Simulation summary

Sr2AgZn7 in P-4m2 was studied in r2SCAN, where its ρλ product along the least favorable axis equals 20.8 ×10⁻¹⁶ Ω m². ScZr2Al2 in P4/mbm, #127 was studied in r2SCAN, where its ρλ product along the least favorable axis equals 24.7 ×10⁻¹⁶ Ω m² and its spin polarisation of the current equals 17 %.